Task: estimate the ωB97X-D3(BJ) result for gaseous Cr(CO)4(NCMe)⁻ (doublet, rearranged, anion of: (acetonitrile)tetracarbonylchromium).
Answer: Hirshfeld atomic charge of Cr 0.20 e and Hirshfeld N_α − N_β for the Cr atom 0.68

Q: What does ωB97X-D3(BJ) give for gaseous Cr(C6H6)⁺ (sextet, cation of: (benzene)chromium)?
A: The Hirshfeld atomic charge of Cr is 0.55 e, the Hirshfeld charge on the benzene ligand is 0.45 e, the Hirshfeld N_α − N_β for the Cr atom is 4.76 and the Hirshfeld spin population on the benzene ligand is 0.24.

Q: What does ωB97X-D3(BJ) give for gaseous Cr(CO)5(N2)⁺ (doublet, cation of: pentacarbonyl(dinitrogen)chromium)?
A: The Hirshfeld atomic charge of Cr is 0.31 e, the lowest sum of C and O Hirshfeld charges within one carbonyl ligand is 0.10 e, the highest Hirshfeld charge on any carbonyl ligand is 0.13 e, the total Hirshfeld charge on the dinitrogen ligand is 0.15 e, the Hirshfeld N_α − N_β for the Cr atom is 0.88 and the min. Hirshfeld spin pop., single carbonyl ligand is 0.01.